DFT results

The reaction Al-O + H2O → Al-OH + H-O of one molecule with one Al-O bond in Zr2Al2O7 with an amorphous structure (one representative site: d(Al–O) = 1.81 Å, attacked Al neighbors 5 O, leaving O neighbors 1 Al + 2 Zr, ∠Al–O–X = 112°, 133° from this bond) was studied in transition-state theory on r2SCAN+rVV10 (remark: not checked against measurements; a learned potential made the glass; other bonds change too; the search is unsure in glasses with a metal; includes the molecule's move from another atom, where it may react more easily; rough, as the saddle's unstable mode wasn't resolved; the attacked bond doesn't fully break; a higher saddle may lie on the way; no tunnelling or back reaction), where its log10 rate coefficient (s⁻¹, molecule already at the bond, 400 °C) equals 10.0 and its log10 rate coefficient (s⁻¹, molecule already at the bond, 900 °C) equals 11.3.
Within r2SCAN+rVV10 with HSE06 band edges, P replacing S in tungstenite (tungsten disulfide) in P6_3/mmc (remark: this method missed its lab check) is found to have a highest stable charge state of 0.00 e and a lowest thermodynamically stable charge state of -1 e.
Within CCSD(T)//ωB97X-D3(BJ), the gas-phase dissociative ionization e⁻ + tBuCHO → (CH3)2CCHO + CH3⁺ + 2 e⁻ (parent molecule: 2,2-dimethylpropanal) is found to have a reaction threshold energy from thermochemistry at 0 K of 13.05 eV.
Within LDA + Kubo-Greenwood on PBEsol geometries, randomly distributed substitutional Al on Cu sites in Al1 Cu3 in Pmmn (6.2 defects per 100 lattice sites, i.e. 8% of the Cu sublattice, static lattice, directionally averaged) (remark: not checked against measurements) is found to have a residual resistivity ρ0 of 9.9 uOhm cm and a ρ_res/c (c = defect concentration) of 1.6 μΩ cm per % of sites.
Within PBE0-D3(BJ)/SMD//B3LYP-D4, the HF-mediated hydrolysis of the Si–Br bond on halogen-etched silicon in aqueous media (cluster model: Si(SiH3)3–Br) (1 M etchant, 3 more waters treated explicitly, associative channel) (remark: this method missed its lab check; rough, as its top isn't a saddle) is found to have an activation free energy at 25 °C (largest rise from the reactants or any earlier minimum, on or off the pathway) of 44.4 kJ mol⁻¹ and a common logarithm of the transition-state theory (TST) rate per bond per second in 1 molar etchant at 25 °C of 5.0.
An O atom (bonded to 2 Si at 1.62 to 1.64 Å with an angle of 148°; 4.3 Å from the defect's centre; 1.0 Å into the amorphous SiO2 from the interface) at interstitial H (charge +1; 2.6 Å into the Si from the interface) in a stack of (111)Si/SiO2 structure was studied in PBEsol ΔSCF on HSE06 geometries (remark: atoms' shifts narrowly missed their lab check; one small model of the interface), where its ΔEB(O 1s) relative to the same atom in the defect-free system equals 0.31 eV, its initial-state term of ΔEB(O 1s) relative to the same atom in the defect-free model equals 0.36 eV and its ΔEB^final(O 1s), screening term only, vs. the same atom without the defect equals -0.05 eV.
Within B2GP-PLYP-D3(BJ)//ωB97X-D3(BJ), the gas-phase dissociative electron attachment e⁻ + BMe2(NEtMe) → BMe2⁻ + NEtMe (remark: not checked against measurements) is found to have a reaction threshold energy from thermochemistry at 0 K of 5.25 eV.
Within r2SCAN+rVV10//rev-vdW-DF2, the reaction CH3N(CH)CH* → CH3NCH* + CH* on Al/Rh-terminated RhAl(110) (remark: the same calculation in rev-vdW-DF2 missed its lab check) is found to have an activation energy from the adsorbed reactant of 0.98 eV.
Within rev-vdW-DF2, pseudomorphic Ag/Ir(111) (remark: the same calculation in r2SCAN+rVV10 missed its lab check on wetting) is found to have a formation energy per atom of monolayer 1 relative to the unstrained bulk metal (negative = wetting) of -0.23 eV, an incremental formation energy per atom of layer 2 vs. unstrained bulk metal of 0.03 eV, an incremental formation energy per atom of layer 3 vs. unstrained bulk metal of 0.08 eV, an energy per unit area to cover the bare substrate with one monolayer taken from the bulk metal of -0.56 J/m², a binding energy per atom of the first monolayer relative to free atoms (positive = bound) of 2.99 eV and a subsurface burial energy of the first monolayer, per atom (negative if burial is favored) of 0.91 eV.
Within r²SCAN, an O atom (neighbours Ga at 1.80 Å (which has 3 O), Zn at 1.90 Å (4 O), In at 2.12 Å (5 O); 2.81 Å from the defect) at an O vacancy holding one H (charge +1; as H on metal; the missing O was bonded to 2 Ga and 1 Zn; nearest metals Ga at 1.8 Å, Ga at 1.9 Å, Zn at 2.6 Å, Zn at 3.0 Å and Zn at 3.2 Å) in a-InGaZnO4 at a low density of 5.24 g/cm³ (remark: not checked against measurements; a learned potential made the glass; without the cell's charged background, about 0.2 eV higher per unit of positive charge; with the core hole its sign may differ) is found to have an O 1s binding energy shift without final-state effects, relative to the O average in the defect-free film of 0.00 eV and an initial-state ΔBE(O 1s) vs. the same atom without the defect of 0.42 eV.
the aqueous cleavage of the B-N bond of B(OH)2-NHB(NH2)2 (a cluster model of boron nitride) by HF with H3O⁺ (associative mechanism, 3 additional explicit waters, preformed etchant complex at 1 mol/L) was studied in LC-ωPBE-D3(BJ)/SMD//B3LYP-D4 (remark: this method missed its lab check), where its relative Gibbs energy of the pre-reactive complex (25 °C, separated reactants as zero) equals -16.4 kJ mol⁻¹, its first transition-state free energy with respect to infinitely separated reactants (boron–fluorine bond formation and hydrogen transfer, 25 °C) equals 24.0 kJ mol⁻¹, its relative Gibbs energy of intermediate 1 (adduct, 25 °C, separated reactants = 0) equals -2.4 kJ mol⁻¹, its Gibbs free energy of the second transition state (H transfer) relative to the separated reactants at 25 °C equals 7.7 kJ mol⁻¹, its ΔG(separated reactants → adduct Int2) at 25 °C equals -24.5 kJ mol⁻¹ and its relative Gibbs energy of TS3 (B-N scission, 25 °C, separated reactants = 0) equals -17.8 kJ mol⁻¹.
Within transition-state theory on HSE06-D3(BJ)//r2SCAN+rVV10 with a ωB97M-V cluster correction, the reaction GeH3SiH3(g) + H* → SiH3* + GeH4(g) (exchange with a surface group; the molecule's Si atom gives one of its own H atoms to the leaving group, and takes the surface's) at a surface Si atom on H:Si(110) surface (A_cell = 1.25 nm²) (remark: not checked against measurements) is found to have a log_10 k(800 °C) for barrier crossing by the adsorbed reactant (k in s⁻¹) of 3.3.
Within PBEsol, wurtzite AlN with 16.7% Lu on the cation sublattice ((0001)-oriented film at +2% biaxial strain, single Al40Lu8N48 special quasirandom structure) (remark: not checked against measurements) is found to have a static dielectric constant in the c-plane, strain-clamped of 9.45 and a static dielectric constant along c at fixed strain of 12.37.
An O atom (bonded to 4 Zn; 3.54 Å from the defect) at interstitial H (charge -1; as H on metal; nearest metals Zn at 1.6 Å, Zn at 1.7 Å, Zn at 3.2 Å, Zn at 3.2 Å and Zn at 3.2 Å) in amorphous Ga-Zn oxide (Ga:Zn = 1:5) was studied in HSE06 on r2SCAN geometries (remark: such values missed their lab check; a learned potential made the glass; usually not the lowest form at this charge; the sign means little, as η is near 1), where its ¹⁷O quadrupole coupling constant (C_Q) equals 2.34 MHz.
the process RhHCl2(g) + e⁻ → RhCl2(g) + H⁺(g) + 2e⁻ was studied in B2GP-PLYP-D3(BJ)//ωB97X-D3(BJ) (remark: not checked against measurements; a ground state's spin is unsure), where its reaction threshold energy from thermochemistry at 0 K equals 15.90 eV.
Ge1 Mg1 Ni1 in Pnma was studied in r²SCAN (remark: not checked against measurements), where its (ħω_p,a)² equals 12.5 eV², its b-axis Drude plasma energy squared equals 31.1 eV² and its (ħω_p,c)² equals 20.3 eV².
Within r2SCAN+rVV10//rev-vdW-DF2, an adlayer of CH3CH(CH3)O on Si-terminated TiSi(210) (axes b < c < a) (0.97 nm² cell) (remark: not checked against measurements; the surface itself rearranges) is found to have a coverage-dependent average formation energy per adsorbate, θ = 6.2 nm⁻², relative to CH4, H2O and H2 in the gas phase of 1.65 eV.
Within HSE06-D3//r2SCAN+rVV10, O3(ads) on a-SiO2, Si-CH3 site density 4.1 /nm² (coverage 0.69 per nm², reacted: split into CH3O (with CH3 from the surface, unbound) and O2 (on C and Si), 1 O-O bond opened) (remark: not checked against measurements; one small patch, and a learned potential made the glass; other products may be lower) is found to have an energy of reactive adsorption from the gas phase, negative for exothermic adsorption of -5.45 eV.
an isolated pair of neutral N and Cu atoms (lowest electronic state found, head-on collision, by centre-of-mass energy) was studied in scalar-relativistic ωB97M-V (remark: not checked against measurements), where its apsis of the collision at 1 eV equals 1.369 Å, its apsis of the collision at 3 eV equals 1.292 Å, its apsis of the collision at 10 eV equals 1.144 Å, its apsis of the collision at 30 eV equals 0.957 Å, its apsis of the collision at 100 eV equals 0.727 Å and its apsis of the collision at 300 eV equals 0.543 Å.
F-doped Σ9 (114)[1-10] symmetric tilt grain boundary in bcc W (solute coverage of one atom per 0.85 nm²) was studied in r²SCAN (remark: only its sign was checked against measurements), where its Δ(2γ_int) per solute atom in the Rice-Wang model, solute in the as-cleaved position (negative = embrittling) equals -3.80 eV and its change in work of separation per unit area (solute left in its as-cleaved position) equals -0.71 J/m².
One Ne atom in porous organosilicate glass (SiCOH) with two methyl groups to three Si (modelled as Si27C18O45H54) (at one cell's lowest site, centred 2.46 Å from the nearest atom of the undisturbed glass, closest contact Ne to H 2.54 Å) was studied in r2SCAN+rVV10 (remark: not checked against measurements; the glass is a bond-switching model), where its incorporation energy relative to the isolated gas species (negative if bound) equals -0.10 eV and its change in zero-point energy on dissolution equals 0.01 eV.
the aqueous cleavage of the Si-Si bond of Si(NH2)3-SiH3 (a cluster model of silicon-rich nitride) by HF (1 M etchant, 3 more waters treated explicitly, associative channel) was studied in ωB97M-V/SMD//B3LYP-D4 (remark: this method missed its lab check), where its ΔE_elec of the adduct intermediate Int3 vs. separated reactants equals -134.4 kJ mol⁻¹, its electronic energy of the fourth transition state relative to the separated reactants (Si-F forms) equals -90.3 kJ/mol, its electronic energy ΔE of the fourth reaction intermediate (adduct) referenced to infinitely separated reactants equals -137.0 kJ mol⁻¹, its electronic energy of the fifth transition state relative to the separated reactants (Si-Si breaks) equals -94.1 kJ/mol, its electronic energy of the fifth intermediate relative to the separated reactants (with the bond broken and a new group on the center) equals -135.9 kJ/mol and its electronic energy of the sixth transition state relative to the separated reactants (H transfer) equals -113.4 kJ/mol.
the fcc Cu(001) / fcc Ir(001) junction (listed from the bottom up, coherent, strained by up to 3.8%, close-packed rows parallel) was studied in r²SCAN (remark: this method missed its lab check; an idealized interface), where its adhesion work of Ir atop Cu equals 4.60 J/m².
Within RPBE//rev-vdW-DF2, the reaction AlClI3* → AlClI2* + I* on Al-terminated Al3Ta(110) (remark: a bond is so stretched that an adsorbate may be little more than its pieces) is found to have an activation energy from the adsorbed reactant of 0.02 eV.